DFT results

HSE06 on r²SCAN+rVV10 geometries gives a free-standing (100) film of 6 cation layers cut from antipolar orthorhombic (Pbca) Hf0.5Zr0.5O2 (indexed on a 10.0 × 5.2 × 5.1 Å cell, Hf and Zr in alternate planes, with 1 × (3 O replaced by 2 N) on each face per 27 Å² cell) (remark: this method missed its lab check; the k-mesh can miss a band edge) an E_vac − E_VBM(bulk) on the side with the higher vacuum level of 8.22 eV and an E_vac − E_VBM(bulk) on the side with the lower vacuum level of 6.76 eV.
B2GP-PLYP-D3(BJ)//ωB97X-D3(BJ) gives the gas-phase ion-pair formation e⁻ + NiCl2(tmeda) → NiCl(tmeda)⁺ + Cl⁻ + e⁻ (tmeda: tetramethylethylenediamine) (remark: not checked against measurements) a thermochemical threshold at 0 K of 6.16 eV.
r²SCAN+rVV10 predicts that the band of the symmetric N-H stretch of NH2 bonded to two Rh (2 modes per cell) at the reacting site after the step N2H4 → NH2* + NH2* (N2H4 dissociates at its N-N bond) on clean Rh(111) (computational cell 1.0 nm² in area) (remark: such values missed their lab check in r2SCAN+rVV10; the product may have lower forms) has an intensity-weighted band center in the harmonic approximation of 3399 cm⁻¹, a 0→1 transition wavenumber (Morse oscillator estimate) of 3231 cm⁻¹ and a harmonic freq. (deuterated, H → D) of 2454 cm⁻¹.
B3LYP-D4/C-PCM predicts that the first transition state in the aqueous cleavage of the Si-N bond of Si(NH2)2(OH)-N(SiH3)2 (a cluster model of silicon nitride) by two HF (3 further explicit waters, etchant at 1 mol/L, its parts already together, associative path; at this point: Si-F forms and H transfer) has a Si–N(leaving group) distance of 1.720 Å, a magnitude of the imaginary vibrational frequency of 150 cm⁻¹, a length of the forming Si–F bond of 2.345 Å and a ∠(forming bond, bond to LG) of 85 °.
r2SCAN predicts that a Mg–vacancy defect pair (Mg_Si–V_Si) in 4H-SiC (kk configuration on Si sites, total magnetic moment 1 μ_B for q = +1 and 0 μ_B for q = 0) (remark: the spin is unsure; may be a broken-symmetry spin state; the same atoms are lower as another defect) has a generalized coordinate change ΔQ, charge states +1/0 of 0.74 amu^½ Å and a maximum displacement of any atom between the q = +1 and q = 0 geometries of 0.09 Å.
r2SCAN predicts that SnS-type Janus monolayer SnSiS₂ having Si–S atoms on the top face and Sn–S atoms on the bottom face (polar shift along the rectangular-cell diagonal, fully relaxed) (remark: not checked against measurements; the gap closes away from the polar form, so it's sensitive to the k-mesh) has a relative energy (polar phase set to zero) of 203.49 meV per 4-atom cell.
ωB97M-V/SMD//B3LYP-D4 with no outer waters and a literature proton hydration energy gives H⁺ release from [Sn(C₂H₈NO)(OH)(H₂O)₃]²⁺ yielding [Sn(C₂H₇NO)(OH)(H₂O)]⁺ + 2 H₂O in water (ligand, in any protonation state: ethanolamine) (remark: this method missed its lab check; the method's mean absolute error on like measurements is 4.1 log units) an ionisation constant pKa at 25 °C of -2.4 and a ΔrG° at 25 °C of -13.6 kJ/mol.
DD-PBE0 on HSE06 geometries predicts that a Si–O defect pair (Si_Zr–Oᵢ) in baddeleyite (ZrO₂) (charge +1, spin 1/2, about C1 symmetry, nucleus: Zr with 7 O at 2.06 to 2.25 Å, 3.01 Å from the atom with the most spin) (remark: the isotropic part lacks core polarization) has a b(⁹¹Zr) (axial hf coupling, A∥ = a + 2b) of -2.12 MHz.